Calculated properties

compound	symmetry	theory	result
AuHgTlTe₂	P2/c	r2SCAN+rVV10	states at the Fermi level per eV per atom of its element (Tl 6s) 0.019; states at the Fermi level per eV per atom of its element (Tl 6p) 0.010; states at the Fermi level per eV per atom of its element (Hg 5d) 0.003; states at the Fermi level per eV per atom of its element (Au 5d) 0.004; states at the Fermi level per eV per atom of its element (Te 5s) 0.00; states at the Fermi level per eV per atom of its element (Te 5p) 0.041
In₂Ru₃Y₁₂	I4/mmm	r2SCAN	states at the Fermi level per eV per atom of its element (Y 4d) 0.77; states at the Fermi level per eV per atom of its element (Ru 4d) 0.23; states at the Fermi level per eV per atom of its element (In 5s) 0.016; states at the Fermi level per eV per atom of its element (In 5p) 0.63